{"compound": "gas-phase dissociation CF2=C=CF2 → C3F3 + F", "system": "parent molecule: tetrafluoroallene", "method": "PBE0-D3(BJ)//ωB97X-D3(BJ)", "remark": "not checked against measurements", "bond dissociation energy (BDE) at 0 K [eV]": 4.98}
{"compound": "gaseous Mo(C6H6)", "system": "name: (benzene)molybdenum", "method": "CCSD(T)//ωB97X-D3(BJ)", "remark": "not checked against measurements", "vertical ionization potential [eV]": 5.93, "first adiabatic ionization energy [eV]": 5.93, "vertical electron affinity (VEA) [eV]": 0.57, "EA_ad [eV]": 0.65, "first VDE of the corresponding monoanion [eV]": 0.60}
{"compound": "TiN(111) slab capped by a complete O plane in place of the next N plane, with one O–H bond per three capping O atoms", "system": "C atom (in C6H19N2Si, which has no bond to the surface; bonded to 3 H and N; C-N 1.46 Å) of reacted SiMe2(NMe2)2 (turned into C6H19N2Si (with H from the slab, with no bond to the surface)), coverage 1.08 per nm²", "method": "r2SCAN on r2SCAN+rVV10 geometries", "remark": "an idealized termination; other products may be lower", "ground-state Bader charge of C [e]": 0.30}
{"compound": "amorphous SiO2 with 4.1 OH groups/nm²", "system": "W atom (in a molecule with no bond to the surface; bonded to 6 C) of intact adsorbed W(CO)6, coverage 0.69 per nm²", "method": "r2SCAN on r2SCAN+rVV10 geometries", "remark": "one small patch, and a learned potential made the glass; the surface is metastable, as it has a lower form", "ground-state Bader charge of W [e]": 1.58, "final-state Bader charge of W, including the core-hole charge [e]": 1.32, "increase in the adsorbate's Bader electron population with the core hole (an overestimate of the charge transfer)": 0.05}
{"compound": "amorphous InGaZnO4 with a low mass density of 5.24 g cm⁻³", "system": "O atom (bonded to 2 In and 2 Zn; 2.71 Å from the defect) at an O vacancy (charge 0; the missing O was bonded to 1 In, 1 Ga and 1 Zn; nearest metals Ga at 1.5 Å, Zn at 1.7 Å, In at 2.3 Å, Zn at 3.0 Å and Zn at 3.2 Å)", "method": "HSE06 on r2SCAN geometries", "remark": "such values missed their lab check; a learned potential made the glass; the structure isn't a minimum in HSE06", "¹⁷O C_Q [MHz]": -2.29}
{"compound": "the gas-phase ion-pair formation e⁻ + WH2F3 → WHF3⁺ + H⁻ + e⁻", "method": "CCSD(T)//ωB97X-D3(BJ)", "remark": "not checked against measurements", "thermodynamic energy threshold E_thr at 0 K [eV]": 10.07}
{"compound": "wurtzite GaN", "space_group": "P63mc", "system": "interstitial N, charge 0, spin 1/2, about Cs symmetry, nucleus: Ga with 4 N at 1.92 to 1.95 Å, 4.56 Å from the atom with the most spin, mean of 2 alike", "method": "r2SCAN on HSE06 geometries", "⁶⁹Ga nuclear quadrupole coupling eQV_zz/h [MHz]": 5.15, "net spin within the atom's Voronoi cell [electrons]": 0.002}
{"compound": "free-standing (100) slab of polar orthorhombic (Pca21) ZrO2 with 6 cation layers", "system": "polar axis c, with 2 HF taken up on each face per 26 Å² cell", "method": "r2SCAN+rVV10", "remark": "not checked against measurements", "bulk-normalized polar displacement at the slab center (component along the bulk polarization) [%]": 100, "magnitude of the in-plane cation–anion polar displacement at the film center [Å]": 0.289, "abs. OOP polar displacement, cations vs. anions, film center [Å]": 0.000}
{"compound": "elementary step CHCHCHCHC* + O* → CCHCHCHC* + OH* on Ir(211)", "method": "RPBE//rev-vdW-DF2", "remark": "the barrier may be far too high, as the path may not begin at the reactant's lowest pose", "E_act vs. separately adsorbed reactants [eV]": 1.54}
{"compound": "a-InGaZnO (In:Ga:Zn = 5:1:6)", "system": "O atom (bonded to 1 In and 2 Zn; 2.98 Å from the defect) at interstitial H (charge +1; as a hydroxyl; nearest metals Zn at 2.4 Å, Zn at 2.5 Å, In at 2.5 Å, Zn at 2.5 Å and Ga at 2.6 Å)", "method": "r²SCAN", "remark": "not checked against measurements; a learned potential made the glass; without the cell's charged background, about 0.2 eV higher per unit of positive charge; with the core hole its sign may differ", "O 1s binding energy shift without final-state effects, relative to the O average in the defect-free film [eV]": -0.14, "change in the atom's initial-state O 1s binding energy on introducing the defect [eV]": 0.10}
{"compound": "rubidium hexabromoantimonate(IV)", "space_group": "Fm-3m", "system": "r2SCAN structure", "method": "r²SCAN", "remark": "without dispersion, so weakly bound layers or chains may lie too far apart", "resistivity–mean free path product, constant-λ approximation [×10⁻¹⁶ Ω m²]": 65.1}
{"compound": "vacancy of Se beside a vacancy of Se across the layer in free-standing monolayer GeSe (puckered)", "method": "dielectric-dependent range-separated hybrid r2SCAN", "remark": "an unsure charge correction; such values missed their lab check", "E(2+/+) - E_VBM [eV]": -0.13, "E_CBM - E(2+/+) [eV]": 2.78, "(+2/+1) charge transition level relative to the vacuum level [eV]": -5.64}
{"compound": "O-vacancy defect in a-In-Ga-Zn-O of metal composition In:Ga:Zn = 3:1:2 (atomic)", "system": "168-atom sample no. 3", "method": "HSE06 (relaxed in HSE06) + transition-state theory with r2SCAN prefactors", "remark": "a learned potential made the glass; not checked against measurements; corrected for the glass's own relaxation", "Ea from an Arrhenius fit of the defect diffusivity over 100–400 °C, charge state +2 [eV]": 1.44, "Arrhenius pre-exponential of the diffusivity as log10(D0 in cm²/s), q = +2, T = 100–400 °C": -1.0}
{"compound": "gas-phase DEA reaction InF2Cl + e⁻ → InFCl⁻ + F", "method": "PBE0-D3(BJ)//ωB97X-D3(BJ)", "remark": "not checked against measurements", "thermodynamic energy threshold E_thr at 0 K [eV]": 1.10}
{"compound": "gas-phase ligand exchange Ru(dmpd)2 + AlH3 → RuH(dmpd) + AlH2(dmpd)", "system": "dmpd: 2,4-dimethylpentadienyl", "method": "PW6B95-D3(BJ) on a saddle from the learned potential OrbMol-v2", "remark": "not checked against measurements; DFT didn't confirm this saddle", "ΔEel(separated reactants → TS) for step 2 of 2 on the singlet potential energy surface [kJ mol⁻¹]": -83.3}
{"compound": "amorphous HfO2 with 6.7 OH/nm²", "system": "reaction WCl5 → WCl4* + Cl*, 1.19 nm² cell", "method": "rev-vdW-DF2//r2SCAN+rVV10", "remark": "r2SCAN+rVV10 missed its lab check on barriers; a higher saddle may lie on the way; includes a rearrangement of the surface; one patch of a glass that a learned potential made; other bonds change too", "activation barrier from the adsorbed state [eV]": 0.32}